Formula; Space group; System; Theory; Remark; Result
wurtzite zinc oxide; No. 186; Re_{Zn}, charge +3, spin 1, about C3v symmetry, nucleus: Zn with 4 O at 1.90 to 2.23 Å, 3.11 Å from the atom with the most spin, mean of 3 alike; r2SCAN on HSE06 geometries; -; "zinc-67 nuclear quadrupole coupling constant (NQCC) 43.5 MHz; ∫(ρ↑ − ρ↓) dV over the atom's Voronoi cell 0.012 electrons"
wurtzite aluminum nitride; No. 186; Zn_{Al}–Zn_{Al} center, charge -1, spin 1/2, about Cs symmetry, nucleus: Zn with 4 N at 1.99 to 2.04 Å, part of the defect, 2.03 Å from the atom with the most spin; r2SCAN on HSE06 geometries; -; "zinc-67 nuclear quadrupole coupling constant (NQCC) 20.1 MHz; ∫(ρ↑ − ρ↓) dV over the atom's Voronoi cell 0.041 electrons"
c-indium(III) oxide; -; N_{O}–Zn_{In} center, charge +3, spin 1/2, on the In site with 6 O at a mean 2.19 Å, about C1 symmetry, nucleus: Zn with 1 N at 1.93 Å and 3 O at 1.93 to 1.95 Å, part of the defect, 1.93 Å from the atom with the most spin; HSE06 hybrid DFT; -; "zinc-67 nuclear quadrupole coupling constant (NQCC) 28.4 MHz; EFG asymmetry parameter η 0.58; ∫(ρ↑ − ρ↓) dV over the atom's Voronoi cell 0.027 electrons; Ns↑ − Ns↓ in the atom's PAW sphere 0.004 electrons; atomic p spin population ρp (PAW sphere) 0.014 electrons; d-projected spin magnetization within the atom's PAW sphere 0.014 electrons"
zincblende gallium phosphide; No. 216; O_{P}–Zn_{Ga} center, charge -1, spin 1/2, about Cs symmetry, nucleus: Zn with 1 O at 2.12 Å and 3 P at 2.38 to 2.40 Å, part of the defect, 3.61 Å from the atom with the most spin; HSE06 hybrid DFT; this charge is never the stable one; "zinc-67 nuclear quadrupole coupling constant (NQCC) 10.0 MHz; EFG asymmetry parameter η 0.64; ∫(ρ↑ − ρ↓) dV over the atom's Voronoi cell 0.021 electrons; Ns↑ − Ns↓ in the atom's PAW sphere 0.001 electrons; atomic p spin population ρp (PAW sphere) 0.005 electrons"
InGaZnO4 (IGZO); No. 10; Li_{Zn}–F_{i} center, Ga and Zn ordered in rows, charge -1, spin 1/2, about C1 symmetry, nucleus: Zn with 5 O at 1.97 to 2.12 Å, 2.12 Å from the atom with the most spin; DD-PBE0 on HSE06 geometries; -; "zinc-67 nuclear quadrupole coupling constant (NQCC) 11.3 MHz; ∫(ρ↑ − ρ↓) dV over the atom's Voronoi cell -0.001 electrons"
wurtzite GaN; P63mc; Ca on Ga's site next to Zn on Ga's site, charge -1, spin 1/2, about Cs symmetry, nucleus: Zn with 4 N at 2.00 to 2.03 Å, part of the defect, 2.03 Å from the atom with the most spin; PBEsol on HSE06 geometries; -; "zinc-67 nuclear quadrupole coupling constant (NQCC) 9.74 MHz; ∫(ρ↑ − ρ↓) dV over the atom's Voronoi cell 0.033 electrons"
corundum (aluminum oxide); -; Zn_{Al}–V_{Al} center, charge -1, spin 3/2, about C1 symmetry, nucleus: Zn with 6 O at 1.93 to 2.18 Å, part of the defect, 4.69 Å from the atom with the most spin; HSE06 hybrid DFT; the ground state is unsure; "zinc-67 nuclear quadrupole coupling constant (NQCC) 18.3 MHz; EFG asymmetry parameter η 0.16; ∫(ρ↑ − ρ↓) dV over the atom's Voronoi cell 0.035 electrons; Ns↑ − Ns↓ in the atom's PAW sphere -0.007 electrons; atomic p spin population ρp (PAW sphere) -0.006 electrons; d-projected spin magnetization within the atom's PAW sphere 0.046 electrons"